{"compound": "ferric arsenate (FeAsO4)", "space_group": "P-1", "method": "r2SCAN+U", "mean electron effective mass [m_e]": 25.00}
{"compound": "CaSn2Se3", "space_group": "P-3m1", "method": "DFT-HSE06", "calculated band gap [eV]": 0.66}
{"compound": "TiV5Mn6", "space_group": "Cmmm", "method": "DFT-r2SCAN", "net magnetic moment [μB/atom]": 0.17}
{"compound": "C6H4ClIO", "space_group": "P2_1/c", "method": "r2SCAN+rVV10 shifted to the HSE06 gap", "refractive index at long wavelengths": 1.86, "electronic permittivity": 3.45, "refractive index at 589 nm": 1.91, "birefringence at long wavelengths": 0.318, "birefringence at 589 nm": 0.355, "Abbe number": 22}
{"compound": "KNaPbF6", "space_group": "P-31c", "method": "DFT-r2SCAN", "mean Bader charge (K) [e]": 0.92, "mean Bader charge (Na) [e]": 0.91, "mean Bader charge (Pb) [e]": 2.49, "mean Bader charge (F) [e]": -0.72}
{"compound": "Ba6RhAu2", "space_group": "Pnnm", "method": "DFT-r2SCAN", "mean Bader basin volume (Ba) [Å³]": 45.3, "mean Bader basin volume (Rh) [Å³]": 44.3, "mean Bader basin volume (Au) [Å³]": 52.6}
{"compound": "BaLa5P6", "space_group": "C2/m", "method": "r2SCAN+rVV10", "resistivity times mean free path along worst axis [×10⁻¹⁶ Ω m²]": 31.1}
{"compound": "KZrF5", "space_group": "P-1", "method": "DFT-r2SCAN", "electron mass (along [01−1]) [m_e]": 6.0}